DFT results

We ran rev-vdW-DF2//r²SCAN+rVV10 on MgCp2 adsorbed on Si(110), with one H on each top Si atom (coverage 0.80 × 10¹⁴ cm⁻², molecular state) (remark: not checked against measurements) and found that its E$_{ads}$ (negative for stable adsorption) is -0.39 eV.
When NEtMe2 adsorbed on α-cristobalite SiO2(101) with 4.9 single silanols per nm² (coverage 0.61 × 10¹⁴ cm⁻², molecular state) is calculated with rev-vdW-DF2//r²SCAN+rVV10 (remark: the same calculation in r2SCAN+rVV10 missed its lab check), the E$_{ads}$ (negative for stable adsorption) is -0.92 eV.
We ran HSE06-D3//r²SCAN+rVV10 on NH$_3$(ads) on β-Si$_3$N$_4$(0001), surface termination 6.0 NH$_2$/nm² + 6.0 NH/nm² (coverage 0.67 × 10¹⁴ cm⁻², molecular state) (remark: not checked against measurements) and found that its E$_{ads}$ (negative for stable adsorption) is -0.29 eV.
When SiMe3F adsorbed on fluorinated α-Al2O3(0001), with 15.3 bridging F per nm² (coverage 0.73 per nm², intact) is calculated with HSE06-D3//r²SCAN+rVV10 (remark: not checked against measurements), the E$_{ads}$ (negative for stable adsorption) is -0.39 eV.
When SiHCl$_3$ on Mo(321) is calculated with rev-vdW-DF2 (remark: this method missed its lab check; some starts fell apart, so it may be short-lived), the adsorption energy (negative values indicate binding) is -0.88 eV and the formation energy E$_f$ with respect to gaseous HCl, SiH$_4$ and H$_2$ is -3.30 eV.
When OH adsorbed on hydroxylated bixbyite In2O3(111), with 3.4 bridging OH per nm² (coverage 0.56 × 10¹⁴ cm⁻², molecular state) is calculated with RPBE-D3//r²SCAN+rVV10 (remark: not checked against measurements; a bond of the surface opens), the E$_{ads}$ (negative for stable adsorption) is -1.06 eV.
We ran vdW-DF2 on Hf(NEt2)4 adsorbed on TiN(111), with a full layer of O in the places of the next N, and H on one O in three (coverage 0.62 per nm², intact) (remark: not checked against measurements; an idealized termination; at best metastable, as a reacted form is lower in r2SCAN+rVV10) and found that its E$_{ads}$ (negative for stable adsorption) is -1.10 eV.
When Ti(NMe2)4 adsorbed on a free monolayer of h-BN (coverage 0.74 per nm², intact) is calculated with ωB97M-V//r²SCAN+rVV10 (remark: not checked against measurements), the E$_{ads}$ (negative for stable adsorption) is -0.74 eV.
When BuSH adsorbed on bare Ge(100), with buckled dimers (p(2×2)) (coverage 0.78 per nm², intact) is calculated with r²SCAN+rVV10 (remark: this method missed its lab check), the E$_{ads}$ (negative for stable adsorption) is -1.32 eV.
When the NH$_3$/monoclinic HfO$_2$(-111) adsorption system, bare surface (coverage 0.76 × 10¹⁴ cm⁻², molecular state) is calculated with RPBE-D3//r²SCAN+rVV10, the E$_{ads}$ (negative for stable adsorption) is -1.21 eV.
We ran rev-vdW-DF2//r²SCAN+rVV10 on atomic F adsorbed on a free monolayer of MoS2, with one top S in 16 missing (surface coverage 0.72 /nm²) (remark: not checked against measurements) and found that its E$_{ads}$ (negative for stable adsorption) is -4.44 eV and its binding energy relative to ½ F$_2$ (negative = more stable than ½ F$_2$) is -3.26 eV.
When ZrCp(NMe2)3 adsorbed on hydroxylated monoclinic ZrO2(-111), with 4.5 bridging OH per nm² (coverage 0.75 × 10¹⁴ cm⁻², molecular state) is calculated with HSE06-D3//r²SCAN+rVV10 (remark: not checked against measurements), the E$_{ads}$ (negative for stable adsorption) is -1.81 eV.
When TiCp(NMe2)3 adsorbed on bare Cu(111) (coverage 0.67 per nm², intact) is calculated with vdW-DF2 (remark: the same calculation in r2SCAN+rVV10 missed its lab check), the E$_{ads}$ (negative for stable adsorption) is -0.71 eV.
We ran r²SCAN+rVV10//rev-vdW-DF2 on SiF$_3$I adsorbate on the silicon-terminated (112) face of tetragonal-phase WSi$_2$ (remark: the same calculation in rev-vdW-DF2 missed its lab check) and found that its adsorption energy (negative values indicate binding) is -0.40 eV and its formation energy (gas-phase reference states: HF, SiH$_4$, HI, H$_2$) is -5.14 eV.
We ran RPBE//rev-vdW-DF2 on adsorbed CH$_3$CH(CH$_3$)CH$_3$ on Al-terminated θ-CuAl$_2$(001) (remark: the same calculation in rev-vdW-DF2 missed its lab check) and found that its adsorption energy (negative values indicate binding) is 0.15 eV and its E$_{form}$ using CH$_4$ gas and H$_2$ gas as references is 2.51 eV.
We ran ωB97M-V//r²SCAN+rVV10 on SiH2Cl2 adsorbed on bare rutile TiO2(110) (coverage 0.87 per nm², intact) (remark: not checked against measurements; depends on the slab's thickness; at best metastable, as a reacted form is lower in r2SCAN+rVV10) and found that its E$_{ads}$ (negative for stable adsorption) is -0.90 eV.
When H$_2$O on the GaN(0001) surface with 3/4 ML NH$_2$ and 1/4 ML NH$_3$ on the top Ga atoms (coverage 0.95 × 10¹⁴ cm⁻², molecular state) is calculated with HSE06-D3//r²SCAN+rVV10 (remark: not checked against measurements; the slab has an unscreened polarization field), the E$_{ads}$ (negative for stable adsorption) is -0.34 eV.
We ran RPBE//rev-vdW-DF2 on CH$_3$CHCH$_2$* on the N-terminated ε-TaN(10-11) surface (remark: the same calculation in rev-vdW-DF2 missed its lab check) and found that its adsorption energy (negative values indicate binding) is -0.95 eV and its E$_{form}$ using CH$_4$ gas and H$_2$ gas as references is 2.09 eV.